PBEsol predicts that a Ca3TaN3(0 0 1) slab in Cmcm (5.1 Å thick layer) has a surface energy per unit area of 0.76 J m⁻².
optPBE-vdW gives an YWN3(0 1 0) slab in Ama2 (7.2 Å thick layer) (remark: doubtful: it includes the strain energy of another functional's geometry) a surface energy per unit area of 1.18 J m⁻².
MS-PBEl gives a BaMgAuGa2(1 0 0) slab in Imm2 (11.1 Å thick layer) (remark: doubtful: it includes the strain energy of another functional's geometry) a surface energy per unit area of 0.82 J m⁻².
r2SCAN predicts that a ZrPtZn2(1 1 0) slab in F-43m (6.7 Å thick layer) has a surface energy per unit area of 1.49 J m⁻².